| formula | space group | system | theory | remark | isotropic hyperfine constant a(²⁹Si) [MHz] | silicon-29 dipolar hyperfine coupling constant (A∥ − A_iso)/2 [MHz] |
|---|---|---|---|---|---|---|
| 4H-SiC | P63mc | F on C's site next to a vacancy of C, 4H polytype, charge +2, spin 1/2, on the quasi-cubic site of C and the quasi-cubic site of C, about C1 symmetry, nucleus: Si with 2 C at 2.01 to 2.04 Å and 3 Si at 2.35 to 2.65 Å, 2.65 Å from the atom with the most spin | r2SCAN on HSE06 geometries | the isotropic part lacks core polarization | 82.7 | -9.78 |
| diamond cubic Si | Fd-3m | Sb-vacancy pair (Sb(Si)–V(Si)), charge -2, spin 1/2, about D3d symmetry, nucleus: Si with 3 Si at 2.34 to 2.39 Å and 1 Sb at 2.82 Å, with the most spin, mean of 6 alike | HSE06 | probably depends on the cell's size; sensitive to the k-mesh; rough, as it's sensitive to the k-mesh; the isotropic part lacks core polarization | -49.1 | -6.57 |